Computed values

At the LAK on r2SCAN geometries level, an H atom (neighbours Ga at 1.63 Å (which has 3 O), In at 2.25 Å (5 O); nearest O at 2.64 and 2.67 Å) at an O vacancy holding one H (charge +1; as H on metal; the missing O was bonded to 2 Ga and 1 Zn; nearest metals Zn at 2.0 Å, Ga at 2.5 Å, Ga at 3.3 Å, In at 3.6 Å and In at 3.7 Å) in low-density a-InGaZnO₄ (ρ = 4.75 g/cm³) (remark: such values missed their lab check, which had only other elements; a learned potential made the glass; includes a lasting rearrangement of the glass) shows a C_Q(²H) of 0.056 MHz and an EFG asymmetry parameter η of 0.35.